Task: estimate the r2SCAN result for orthorhombic Ce2MnCuSi4 [Amm2].
Answer: N(E) within ~0.2 eV of EF 1.260 states/eV per atom, DOS spin polarization near EF -3.65 % and max. atomic spin moment ms 2.279 Bohr magnetons

Task: estimate the HSE06 result for tetragonal ordered Sn0.5Ge0.5Se [P4/mmm].
Answer: theoretical band gap Eg 0.00 eV